Calculated properties

crystal & system & method & remark & result \\
\hline
polar orthorhombic Hf₀.₅Zr₀.₅O₂ doped with 6.25% Sc (cation-site basis) with both compensating (1.56%) and uncompensated (3.12%) vacancies on the O sites & fully relaxed, single Hf₁₅Zr₁₅Sc₂O₆₁ SQS & HSE06 & not checked against measurements & lattice parameter a 5.246 Å; lattice constant b 5.043 Å; unit-cell edge c 5.069 Å \\
otherwise clean Ge(001)-2×1 under −1.5% in-plane strain & reaction H* + H* → H2(g) (recombinative desorption) at neighbouring atoms of two dimers in one row (Ge-H and Ge-H), in-plane supercell area 2.48 nm² & transition-state theory on RPBE//r2SCAN+rVV10 & r2SCAN+rVV10 missed its lab check on barriers & lg(k/s⁻¹) at 300 °C 3.1; lg(k/s⁻¹) at 400 °C 4.6; lg(k/s⁻¹) at 500 °C 5.8 \\